DFT results

Q: What does DFT (r2SCAN) give for Cu2Au2SnPbO4 (C2, monoclinic) (remark: doubtful)?
A: The mean electronic dielectric constant ε_∞ is 8.579 and the n_∞ (orientational average) is 2.929.

Q: What does HLE16 give for CsLiZnSe2 (I-4m2, tetragonal)?
A: The mean electronic dielectric constant ε_∞ is 3.913 and the n_∞ (orientational average) is 1.978.